DFT results

Si3GeC6 [Cm] by r2SCAN meta-GGA -> hole mass (harmonic mean over directions) 0.420 m_e, energy of mixing from Si2C3 and Ge2C3 in the Cm structure -10.47 meV/atom
Mg$_2$MnSe$_3$ [No. 44] by DFT-LDA (remark: not the ground state) -> hole mass (harmonic mean over directions) 0.881 m_e, largest spin moment on one atom 4.585 μB
GaAl$_2$PSb$_2$ [No. 44] by GGA-PBEsol -> hole mass (harmonic mean over directions) 0.158 m_e, shear modulus (Hill average) 34.00 GPa, Young's modulus (Hill average) 86.03 GPa, Poisson's ratio (Hill average) 0.265, longitudinal speed of sound in a polycrystal 4.990 km/s, transverse speed of sound in a polycrystal 2.821 km/s
SrYAuSe$_3$ [No. 11] by r2SCAN meta-GGA -> hole mass (harmonic mean over directions) 0.466 m_e
CaSnZnCdO4 [Pm] by r2SCAN meta-GGA -> hole mass (harmonic mean over directions) 1.110 m_e
PbSbO$_2$I [No. 11] by GGA-PBEsol -> hole mass (harmonic mean over directions) 1.142 m_e, shear modulus (Hill average) 9.69 GPa, Young's modulus (Hill average) 26.52 GPa, Poisson's ratio (Hill average) 0.369, longitudinal speed of sound in a polycrystal 2.603 km/s
GaAl$_2$As$_3$ [No. 31] by GGA-PBEsol -> hole mass (harmonic mean over directions) 0.216 m_e, shear modulus (Hill average) 40.11 GPa, Young's modulus (Hill average) 101.5 GPa, Poisson's ratio (Hill average) 0.265, Vickers hardness (empirical estimate) 6.056 GPa
IrSbP [P21/c] by AK13 -> hole mass (harmonic mean over directions) 0.325 m_e
Sr$_6$Se$_2$Te$_3$S [No. 8] by HSE06 hybrid DFT -> hole mass (harmonic mean over directions) 0.454 m_e, energy of mixing from Sr3SeTe2 and Sr3SeS2 in the P-3m1 structure 19.73 meV/atom
B4CO4 [I-4] by DFT-LDA -> hole mass (harmonic mean over directions) 1.847 m_e
Ba$_4$SbBr$_5$ [No. 12] by GGA-PBEsol (remark: doubtful) -> hole mass (harmonic mean over directions) 1.549 m_e
Y$_2$CI$_2$ [No. 164], two-dimensional (2D) nanosheet, 1 layer by rVV10 -> hole mass (harmonic mean over directions) 0.350 m_e
HfTiSnS6 [Cm], sheet, 3 layers by TASK -> hole mass (harmonic mean over directions) 0.525 m_e
K₂CdGeSeS₃ [Cm, monoclinic] by r2SCAN meta-GGA -> hole mass (harmonic mean over directions) 0.894 m_e, energy of mixing from K2CdGeSe4 and K2CdGeS4 in the I-42m structure 3.806 meV/atom
SnSiO3 [Cmcm] by rev-vdW-DF2 (remark: doubtful: the gap is so narrow that the bands may be inverted) -> hole mass (harmonic mean over directions) 0.159 m_e
WMoS$_3$Se [No. 10] by rVV10 -> hole mass (harmonic mean over directions) 0.819 m_e